formula; case; theory; remark; Al-Br distance at the transition state (a bond that the reaction forms) [Å]; scissile Br–H bond length in the transition structure [Å]
bare surface of noncrystalline Al₂O₃; "etch step *AlBr2 + HBr(g) → *AlBr2-Br + H (on 1 Br) (HBr splitting its H-Br bond; once the site has reacted with 2 HBr), one Al whose initial neighbour distances are O 1.70, O 1.78, O 1.83, Br 2.29 Å, in a 1.11 nm² cell"; r2SCAN+rVV10; "one patch of a glass that a learned potential made; the path only exchanges a proton, and ends with the molecule whole; the reference surface relaxed to a lower form; the site starts with other ligands than the equation's"; 2.93; 1.62